Simulation summary

Calculations on one excess Be atom in methyl-terminated silicate glass (SiCOH) having 2 methyl groups per 3 Si atoms (charge +2, Fermi level at mid-gap, mean over cells' lowest sites) with DD-PBE0 on r2SCAN geometries (remark: not checked against measurements; the glass is a bond-switching model) yield a formation energy with μ_Be set to the energy of an isolated Be atom of -3.06 eV.
With LAK on r2SCAN geometries, we obtain for an O atom (bonded to 3 In and 1 Ga; 3.56 Å from the defect) at interstitial H (charge +1; as a hydroxyl; nearest metals Ga at 2.5 Å, In at 2.6 Å, In at 2.7 Å, In at 2.8 Å and In at 2.8 Å) in a-In–Ga–Zn–O with cation ratio In:Ga:Zn = 3:2:1 (remark: such values missed their lab check; a learned potential made the glass) a C_Q (e²qQ/h) of ¹⁷O of 2.80 MHz.
Calculations on thermal atomic layer deposition of Mo on Mo(110) using Mo(CH₂CHCHCH₂)₃, O₃ and H₂, pulsed in that order (doses: 10 Pa for 2 s then 100 Pa for 10 s then 100 Pa for 10 s, with 5 s purges) with a mean-field microkinetic model on RPBE//rev-vdW-DF2 (worse than guessing on published processes) (remark: this model missed its lab check; depends on steps whose barriers are unknown; the precursor already loosens a ligand as it lands; the model has no sink for the precursor's carbon, so any that stays limits growth; saturation is unsure, as dense layers rebuild the surface) yield a lower limit of the ALD temperature window (scanned from 50 to 400 °C) of 300 °C.
With r2SCAN+rVV10, we obtain for a slab model of the monoclinic ZrO₂ (1̄11) surface (P21/c, free-standing, 6 cation layers) (bare, doped with 1 N for O and 1 F for O per 44 Å² cell, dopants in the middle layers) (remark: not checked against measurements) a minimum separation d_min between fluorine and nitrogen atoms of 4.01 angstrom and an average change in bond vectors far from the dopants of 0.02 angstrom.
With HSE, we obtain for a vacancy on the Ti sublattice in anatase TiO₂ (I4₁/amd, no. 141) (net spin 1 μB at charge -1 and 0 μB at charge -2, in a metastable form at charge -2) (remark: one charge is never the lowest (negative U); such values missed their lab check) a Franck–Condon relaxation energy in charge state -1 after a vertical transition from charge state -2 of 1.55 eV, a Huang-Rhys parameter for charge state -1, from the relaxed geometry of charge state -2 of 29, an effective mode energy in charge state -1, one-dimensional -1/-2 configuration coordinate of 49 meV, a Franck–Condon relaxation energy in charge state -2 after a vertical transition from charge state -1 of 1.52 eV, a Huang-Rhys parameter for charge state -2, from the relaxed geometry of charge state -1 of 26 and an effective mode energy in charge state -2, one-dimensional -1/-2 configuration coordinate of 55 meV.
With harmonic transition-state theory on r2SCAN+rVV10//rev-vdW-DF2, we obtain for the fragmentation of surface-bound Ni(CH₃C(CH₂)CH₃) into adsorbed atomic nickel and adsorbed CH₃C(CH₂)CH₃ on the aluminum-terminated NiAl(100) facet (remark: the same calculation in rev-vdW-DF2 missed its lab check on barriers; the barrier may be too low, as DFT didn't follow the whole path) a log10 kf(200 °C) in s⁻¹ of 3.1, a log10 kf(300 °C) in s⁻¹ of 4.7, a log10 kf(400 °C) in s⁻¹ of 5.9 and a log10(k_rev/s⁻¹) at 300 °C, per site at unit coverages of 6.5.
With PBEsol on HSE06 geometries, we obtain for a pair made of a vacancy on the Al sublattice and Si incorporated on the Al sublattice in AlN (charge +1, spin 3/2, about C1 symmetry) (remark: the ground state is unsure) a total spin-up minus spin-down population of the Al atoms of 0.07 electrons, a total spin-up minus spin-down population of the N atoms of 2.93 electrons and a total spin-up minus spin-down population of the Si atoms of 0.00 electrons.
Calculations on an N atom (bonded to 2 C and Hf; N-C 1.45 Å, N-Hf 2.04 Å) of intact adsorbed Hf(NEtMe)4 on pristine Cu(111) (coverage 0.67 per nm²) with r2SCAN+rVV10 yield a height above the topmost non-hydrogen atom of the adsorbate-free surface of 3.0 angstrom.
With r2SCAN ΔSCF on HSE06 geometries, we obtain for an O atom (bonded to 2 Si at 1.60 to 1.62 Å with an angle of 116°; 2.6 Å from the defect's centre; 4.1 Å into the amorphous Si2N2O from the other interface) at a Si dangling bond (backed by two N and one O) with added OH (charge 0; 3.9 Å into the amorphous Si2N2O from the interface) in a stack of Si₂N₂O-covered Si(001) (remark: atoms' shifts narrowly missed their lab check; one small model of the interface) a XPS binding-energy shift of O 1s from the same atom's defect-free value of 0.40 eV.
With HSE, we obtain for a pair made of a Cl interstitial defect and Se at a substitutional site in Si (in its lowest form at each charge) a (+1/0) charge transition level above the VBM at -1.5% hydrostatic volume change of 1.064 eV, a (+1/0) charge transition level above the VBM at +1.5% hydrostatic volume change of 1.101 eV and a CTL (+1/0) from the valence band edge at -1% strain, [110] uniaxial loading, most favourable orientation of 1.003 eV.
Calculations on neodymium-doped HfO₂ in the polar Pca2_1 phase, Nd on 6.25% of cation sites with compensating V_O on 1.56% of O sites ((001) film at -2% biaxial strain, one quasi-random Hf30Nd2O63 cell, uniform polarization reversal with oxygen crossing the cation planes, through Pbcm) with r2SCAN+rVV10 (remark: not checked against measurements) yield a polarization reversal barrier of 143.6 meV per formula unit, a relative energy of the reversed state (initial state = 0, dopants not redistributed) of 4.5 meV per formula unit and a Ps = ΔP/2 along the c axis of 65.6 μC/cm2.
With GGA-PBEsol, we obtain for diffusion of the pair of substitutional Sb and a vacancy on Si sites along the (113) twin boundary in C54 TiSi2 (with a the shortest axis and c the longest) (remark: not checked against measurements) a migration energy along [11̄0] of 1.93 eV, a migration activation energy in-plane, at right angles to [11̄0] of 2.51 eV, a minimum migration barrier over directions, relative to the bulk value of 0.92 eV and a migration barrier in the easiest direction minus the bulk's, plus the segregation energy of -1.54 eV.
Calculations on the loss of one F atom from adsorbed SiF₃CH₃ to the Co/Si-terminated CoSi₂(110) surface, leaving SiF₂CH₃* and F* with harmonic transition-state theory on optB88-vdW//rev-vdW-DF2 (remark: the same calculation in rev-vdW-DF2 missed its lab check on barriers) yield a log10 kf(200 °C) in s⁻¹ of 0.7, a log10 kf(300 °C) in s⁻¹ of 2.7, a log10 kf(400 °C) in s⁻¹ of 4.1, a log10(k_rev/s⁻¹) at 300 °C, per site at unit coverages of 2.1 and a log₁₀ of the surface reaction probability per collision from the gas phase at 300 °C of -9.7.
With r2SCAN on r2SCAN+rVV10 geometries, we obtain for a surface O atom (bonded to 5 Mg, and to B of the adsorbate; 0.3 Å above the adsorbate-free surface's top heavy atom) beside reacted B2H6 (rearranged) on pristine MgO (100) facet (coverage 0.71 per nm²) (remark: other products may be lower) a Q_Bader of O (ground state) of -1.67 e and a net Bader charge of the core-ionized oxygen atom, core-hole charge included of -0.96 e.
With r2SCAN+rVV10//rev-vdW-DF2, we obtain for the reaction NiCp(NO)* + H* → Ni(NO)* + CpH* on Si-terminated NiSi2(111) precovered with 7.8 H per nm² (1.15 nm² cell) (remark: the same calculation in rev-vdW-DF2 missed its lab check on clean surfaces' barriers; the surface itself rearranges; the layer rearranges into a higher form than its reference, and a lower one may exist; the clean surface was searched harder than the layer; DFT didn't follow the whole path; it binds differently on the clean surface) a transition-state destabilization relative to the clean surface, both energies referenced to the gas (positive = less stable) of 0.85 eV.
With r2SCAN+rVV10, we obtain for monoclinic (P21/c) HfO2 with N on 3.12% of the anion sites and compensating vacancies on 1.56% of the O sites (clamped to the polar phase's (001) plane at 0% biaxial strain, in its own lowest orientation, Hf32O61N2 cell) an average effective coordination number of Hf of 6.6, an average bond length of Hf of 2.124 angstrom, an average effective coordination number of N of 3.8, an average bond length of N of 2.122 angstrom, an average effective coordination number of O of 3.4 and an average bond length of O of 2.124 angstrom.